hydroxylated m-HfO2(-111) with 2.3 terminal OH, 2.3 bridging OH and 2.3 H2O per nm², surface O atom (bonded to H and 3 Hf; 1.6 Å below the adsorbate-free surface's top heavy atom) beside reacted NF3 (split into FNO (with O from the slab, with no bond to the surface) and 2 × F (on Hf)), θ = 0.76 nm⁻² | HSE06 ΔSCF on r2SCAN+rVV10 geometries (remark: its lab check passed, but had no case like this; other products may be lower) | E_B(O 1s) (adsorbate-free surface E_vac = 0, calibrated to one experimental line): 536.68 eV | XPS chemical shift of O 1s from the substrate component: 1.96 eV